Calculated properties

Task: estimate the a mean-field microkinetic model on rev-vdW-DF2 (worse than guessing on published processes) result for the MoH2(EtCp)2/H2O2 thermal ALD process for Mo on Mo(110) (doses: 10 Pa for 2 s then 100 Pa for 10 s, with 5 s purges) (remark: this model missed its lab check; the precursor already loosens a ligand as it lands; the model has no sink for the precursor's carbon, so any that stays limits growth; saturation is unsure, as dense layers rebuild the surface; no growth of Mo, with solid MoO2 favoured; that may be false, as this functional puts deposition too far uphill).
Answer: net GPC (Mo, 100 °C) 0.00 atoms/nm², net GPC (Mo, 200 °C) 0.00 atoms/nm² and net GPC (Mo, 300 °C) 0.00 atoms/nm²